Simulation summary

DFT-PBEsol run on polar orthorhombic (Pca21) Hf₀.₅Zr₀.₅O₂ with N on 3.12% of the anion sites and compensating vacancies on 1.56% of the O sites, zero stress, one Hf₁₆Zr₁₆O₆₁N₂ special quasirandom structure (SQS) (remark: not checked against measurements) finished: theoretical bandgap (counting any defect levels) = 3.31 eV
r2SCAN+rVV10 run on W(110) with 0.9×10¹⁴ cm⁻² Cl adsorbed on the terrace, etch step *W + *Cl → WCl(g) (the W is an adatom, and takes Cl from the terrace), cell area 1.13 nm² finished: tungsten-chlorine distance in the transition-state geometry, for the bond that forms = 2.88 Å, W-Cl distance at the transition state, a bond that the reaction breaks, shorter of two = 3.59 Å, r‡(W-Cl), longer of two cleaved bonds = 4.47 Å, lower bound on the imaginary-mode wavenumber of the transition state = 122 1/cm
DFT (r2SCAN) run on amorphous mixed oxide of indium, gallium and zinc in the atomic proportions 1:1:2, Zn atom (bonded to 4 O; 3.58 Å from the defect) at an O vacancy (charge +2; the missing O was bonded to 1 In and 3 Zn; nearest metals Zn at 2.0 Å, Zn at 2.0 Å, Zn at 2.3 Å, In at 2.4 Å and In at 3.3 Å) (remark: such values missed their lab check; a learned potential made the glass; includes a lasting rearrangement of the glass) finished: C_Q (e²qQ/h) of ⁶⁷Zn = -31.6 MHz, EFG tensor asymmetry = 0.43
CCSD(T)//ωB97X-D3(BJ) run on gas-phase dissociative electron attachment e⁻ + SiCl2(OEt) → SiCl(OEt) + Cl⁻ (remark: not checked against measurements) finished: thermochemical threshold at 0 K = -0.90 eV
r2SCAN+rVV10//PBE0-D3(BJ) run on gas-phase reaction Co(acac)3 → Co(acac)2 + acac, acac: acetylacetonate (remark: not checked against measurements) finished: enthalpy change for the reaction at 298 K = 253.5 kJ mol⁻¹
LAK on r2SCAN geometries run on amorphous In-Ga-Zn oxide (In:Ga:Zn = 3:1:1), In atom (bonded to 6 O; to 5 O without the defect; 3.85 Å from the defect) at interstitial H (charge -1; as H on metal; nearest metals Zn at 1.7 Å, In at 1.9 Å, In at 3.0 Å, In at 3.3 Å and Ga at 3.4 Å) (remark: such values missed their lab check, which had only other elements; a learned potential made the glass; usually not the lowest form at this charge) finished: quadrupole coupling constant C_Q of ¹¹⁵In = 228 MHz
harmonic transition-state theory on r2SCAN+rVV10//rev-vdW-DF2 run on elementary step CHNH₂* + * → NH₂* + CH* on Co(0001) (remark: the same calculation in rev-vdW-DF2 missed its lab check on barriers) finished: decadic logarithm of the forward rate coefficient in s⁻¹ at 200 °C = 3.1, decadic logarithm of the forward rate coefficient in s⁻¹ at 300 °C = 4.9, decadic logarithm of the forward rate coefficient in s⁻¹ at 400 °C = 6.2, log10 of the backward rate constant in site⁻¹ s⁻¹ at 300 °C and unit coverages = 1.2
DFT (r2SCAN) run on amorphous mixed oxide of indium, gallium and zinc in the atomic proportions 5:1:3, O atom (bonded to 1 Ga and 2 Zn; 3.26 Å from the defect) at an O vacancy holding one H (charge +1; as H on metal; the missing O was bonded to 2 In and 2 Zn; nearest metals Zn at 1.7 Å, In at 2.5 Å, In at 2.7 Å, Zn at 2.8 Å and Ga at 3.1 Å) (remark: not checked against measurements; a learned potential made the glass; includes a lasting rearrangement of the glass; without the cell's charged background, about 0.2 eV higher per unit of positive charge; with the core hole its sign may differ) finished: initial-state contribution to the O 1s binding energy shift from the average over O atoms in the defect-free film = -0.56 eV, initial-state O 1s core-level binding energy shift relative to the same atom in the defect-free structure = 0.06 eV
RPBE//rev-vdW-DF2 run on H-transfer step from adsorbed CH₃N to the Cu(111) surface, CH₃N* → CH₂N* + H* (remark: not checked against measurements) finished: reaction energy with each species adsorbed separately = 0.41 eV
rev-vdW-DF2 run on β-Si₃N₄(10-10) surface terminated with 4.5 NH₂ and 4.5 NH per nm², band of the N-H stretch of NH bonded to two Si (6 modes per cell), simulation cell of 1.3 nm² finished: average length of the stretching bonds = 1.023 Å
PBEsol on rescaled r2SCAN geometries (VASP) run on Ge (germanium) [Fd-3m, no. 227], Si_Ge at the (111) CTB, defect charge of 0 (remark: not checked against measurements) finished: segregation energy at the site closest to the fault plane (negative = bound) = 0.009 eV, E_seg at the most stable site near the fault, negative for binding = -0.007 eV
B3LYP-D4/C-PCM run on first intermediate in the aqueous cleavage of the Sn-O bond of Sn(OH)3-OZn(OH)(H2O)2 (a cluster model of an oxide of In, Ga, Zn or Sn, such as IGZO or ITO) by HF2⁻, 3 further explicit waters, etchant at 1 mol/L, a path on which the metal first binds the new group; at this point: with the bond whole and a new group other than water on the metal finished: length of the Sn–O bond to the leaving group = 2.162 Å, d(Sn–F) of the new bond = 2.041 Å, bond angle between the newly attached and departing groups = 87 degrees
r2SCAN ΔSCF run on GaN (gallium(III) nitride), fluorine atom occupying a nitrogen lattice site adjacent to a magnesium atom occupying a gallium lattice site (F_N–Mg_Ga), charge +1, atom: Mg with 3 N at 1.99 to 2.01 Å and 1 F at 2.05 Å, part of the defect (remark: such values missed their lab check, which had only other elements; the frozen core may make Mg's shifts 10 to 20% too large) finished: Mg 2p core-level binding energy shift relative to substitutional Mg on the Ga site in charge state -1 = 1.59 eV, initial-state term of ΔEB(Mg 2p) (reference: Mg on the Ga site, defect charge -1) = 1.46 eV, final-state relaxation contribution to the Mg 2p BE shift (reference: Mg on the Ga sublattice at charge -1) = 0.13 eV
harmonic transition-state theory on RPBE//rev-vdW-DF2 run on the reaction Ru(C6H6)(chd)* + O* → Ru(C6H6)* + cyclo[CH(O)CH2CH2CHCHCH]* on Ru(0001) precovered with 5.0 O per nm², 1.59 nm² cell, chd: 1,3-cyclohexadiene (remark: only an estimate, as no saddle converged; may be too fast, as any rise to the separated fragments isn't counted) finished: log10 of the forward reaction rate per site in s⁻¹ at unit coverages and 200 °C = -33.6, log10 of the forward reaction rate per site in s⁻¹ at unit coverages and 300 °C = -25.4, log10 of the forward reaction rate per site in s⁻¹ at unit coverages and 400 °C = -19.6
HSE06-D3(BJ)//r2SCAN+rVV10 with a CCSD(T) cluster correction run on α-quartz SiO2(0001) with 9.7 geminal silanols per nm², etch step (*O)SiCl3 + HCl(g) + H2O(g) → *OH + H2O(g) + SiCl4(g) (HCl breaking the last Si-O back bond, with H2O as the proton's relay; once the site has reacted with 1 HCl), 1.44 nm² cell (remark: r2SCAN+rVV10 missed its lab check on barriers; a lower adsorbed state, with the proton already passed, may exist) finished: activation energy Ea with respect to the adsorbed reactant state = 1.34 eV
optB88-vdW//PBE0-D3(BJ) run on gas-phase reaction Si(CH3)3(OC(CF3)(CHC(CF3)(O))) → Si(CH2)(CH3)(OC(CF3)(CHC(CF3)(O))) + CH4 (remark: not checked against measurements) finished: enthalpy change for the reaction at 298 K = 110.2 kJ mol⁻¹
LAK run on TaNiTe₂ [Pmna, no. 53], r²SCAN geometry, cell setting with c < b < a (remark: without dispersion, so weakly bound layers or chains may lie too far apart) finished: ρ₀λ product along a (constant mean free path approximation) = 81.7 ×10⁻¹⁶ Ω m², (ρ₀λ)_b, constant mean free path = 113 ×10⁻¹⁶ Ω m², c-axis ρ₀λ figure of merit in the constant-mean-free-path approximation = 17.3 ×10⁻¹⁶ Ω m², product of bulk resistivity and electron mean free path ρ0λ (constant λ, conductivity averaged over directions) = 38.1 ×10⁻¹⁶ Ω m²
hybrid DFT (HSE06) run on wurtzite AlN [P63mc], vacancy of Al next to interstitial H, charge -1, spin 1/2, about Cs symmetry, nucleus: Al with 4 N at 1.87 to 1.90 Å, 1.87 Å from the atom with the most spin (remark: the isotropic part lacks core polarization) finished: ²⁷Al isotropic hyperfine coupling constant = -27.9 MHz, ²⁷Al dipolar hyperfine coupling b (A∥ = a_iso + 2b) = 1.16 MHz
ωB97X-D3(BJ) run on gaseous WCp2H, name: bis(cyclopentadienyl)hydridotungsten finished: zero-point vibrational energy (ZPVE) = 4.843 eV
rev-vdW-DF2 run on the reaction Ir(CH3NC(CH3)NCH2)* → Ir* + CH3NC(CH3)NCH2* on Ir(111) finished: stretched Ir-N bond length in the TS geometry (bond breaking) = 2.30 Å, rigid-slab imaginary frequency at the first-order saddle point, given as a positive number = 45 1/cm, net atomic Bader charges summed over the adsorbate in the transition state = -0.31 e, ZPE difference between transition state and initial state = -0.01 eV
DFT (r2SCAN) run on amorphous mixed oxide of indium, gallium and zinc in the atomic proportions 4:1:1, In atom (bonded to 6 O at 2.06 to 2.42 Å), sample 3, generated by quenching, no defect introduced (remark: such values missed their lab check, which had only other elements; a learned potential made the glass) finished: quadrupole coupling constant C_Q of ¹¹⁵In = 320 MHz, EFG tensor asymmetry = 0.88
DFT (LDA) run on wurtzite-structure AlN with 16.7% of its cation sites occupied by In, (0001) film, in-plane biaxial strain +2%, a single quasi-random Al₄₀In₈N₄₈ configuration (remark: not checked against measurements) finished: ε11^S (static, ⊥ c) = 9.12, static dielectric constant along c at fixed strain = 10.60
DFT (r2SCAN) run on ZrO₂ (Pca2₁) doped with Ti at 6.25% of the cation sublattice, zero stress, one Zr₃₀Ti₂O₆₄ special quasirandom structure (SQS) (remark: not checked against measurements) finished: Hill bulk modulus, BH = 170 GPa, GH = 98 GPa
B2GP-PLYP-D3(BJ)//ωB97X-D3(BJ) run on gas-phase dissociative electron attachment e⁻ + Htfac → tfac⁻ + H, parent molecule: trifluoroacetylacetone (enol), tfac: the neutral radical of the trifluoroacetylacetonato ligand (remark: not checked against measurements) finished: thermochemical threshold at 0 K = 0.53 eV